* Ni2 Se1 Ta1 Te1 in Pnma: r²SCAN+rVV10 CIE 1976 lightness 73, color coordinate a* 3, CIE 1976 b* coordinate 3, C*<sub>ab</sub> 4
* Ca1 In1 Mg1 in I4/mmm: r2SCAN meta-GGA CIE 1976 lightness 82, color coordinate a* -4, CIE 1976 b* coordinate 2, C*<sub>ab</sub> 4
* BaPb2Sb2 in R-3m: r²SCAN+rVV10 CIE 1976 lightness 77, color coordinate a* 0.00, CIE 1976 b* coordinate -6, C*<sub>ab</sub> 6
* Au3 Ba3 Pd2 in Cmcm: r2SCAN meta-GGA CIE 1976 lightness 68, color coordinate a* 2, CIE 1976 b* coordinate 0.00, C*<sub>ab</sub> 2